Computed values

| Formula | Symmetry | System | Theory | Remark | Total energy change on exchanging the positions of two nearby atoms [eV] |
|---|---|---|---|---|---|
| monoclinic Bi₂O₄Sr | C2/m | Bi–Sr antisite pair, charge: 0 | r2SCAN+rVV10 | - | 1.28 |
| rhombohedral Li₄NbO₁₂Ta₃ | R3 | Nb–Ta antisite pair, charge: 0 | r2SCAN | - | -0.02 |
| Ag2Cu2O3 | I41/amd | Ag and Cu on each other's sites, charge: 0 | r2SCAN | - | 0.86 |
| Chevrel-phase Mo₃Se₄ | - | Mo–Se antisite pair, charge: 0 | r2SCAN | - | 5.82 |
| 2H-copper aluminum dioxide | P6₃/mmc | Al–Cu antisite pair, charge: 0 | r2SCAN | - | 5.27 |
| tetragonal Si₄Ti₅ | P4₁2₁2 | Si–Ti antisite pair, charge: 0 | r2SCAN | ends as another defect, in which an exchanged atom lies far from the site that it was given | 3.69 |
| triclinic CaGe₂O₅ | - | Ca–Ge antisite pair, charge: 0 | r2SCAN | - | 4.72 |
| monoclinic Ge₃SiTi₄ | P2₁/m | Ge–Si antisite pair, charge: 0 | r2SCAN | - | -0.04 |
| orthorhombic Cr₃Cu₂HfS₈ | Pmna | Cr–Hf antisite pair, charge: 0 | r2SCAN | - | -0.02 |
| Pd2Al | Pnma | Al and Pd on each other's sites, charge: 0 | r2SCAN | - | 1.74 |
| maricite-type AgMgO₄V | - | Ag–Mg antisite pair, charge: 0 | r2SCAN | - | 0.65 |
| orthorhombic cadmium diphosphide | - | Cd–P antisite pair, charge: 0 | r2SCAN | - | 2.56 |
| trigonal barium zinc niobium oxide | P-3m1 | Nb–Zn antisite pair, charge: 0 | r2SCAN | - | 1.20 |
| CaCu5-type Cu₅Sr | - | Cu–Sr antisite pair, charge: 0 | r2SCAN | ends as another defect, in which an exchanged atom lies far from the site that it was given | 2.68 |
| scheelite calcium wolframate | - | Ca–W antisite pair, charge: 0 | r2SCAN | - | 5.93 |
| Heusler InMgNi₂ | Fm-3m | In–Mg antisite pair, charge: 0 | r2SCAN | - | 0.51 |
| tetragonal BaSn₂Zn₂ | P4/nmm | Sn–Zn antisite pair, charge: 0 | r2SCAN | - | 0.66 |
| Ag2RhF6 | P42/mnm | Ag and Rh on each other's sites, charge: 0 | r2SCAN | - | 1.06 |
| tetragonal dicobalt boride | I4/mcm | B–Co antisite pair, charge: 0 | r2SCAN | - | 2.86 |
| rhombohedral F₆NiPt | R-3 | Ni–Pt antisite pair, charge: 0 | r2SCAN+U | - | 3.02 |
| β-cobalt monoaluminide | - | Al–Co antisite pair, charge: 0 | r2SCAN | - | 2.98 |
| Mn7Pd9 | I4/mmm | Mn and Pd on each other's sites, charge: 0 | r2SCAN | - | 0.13 |
| monoclinic Bi₃LaS₆ | P2₁/m | Bi–La antisite pair, charge: 0 | r2SCAN+rVV10 | - | 0.20 |
| triclinic MnO₇TeV₂ | P-1 | Mn–V antisite pair, charge: 0 | r2SCAN+U | - | 1.00 |